{"compound": "m-HfO₂", "system": "Nb-vacancy pair (NbHf–VO), O site type: 3 × Hf at mean 2.08 Å, spin polarization 1 μB at q = +2 and 0 μB at q = +1", "method": "HISS", "mass-weighted displacement ΔQ between charge states +2 and +1 [amu^½ Å]": 4.15, "maximum displacement of any atom between the q = +2 and q = +1 geometries [Å]": 0.18}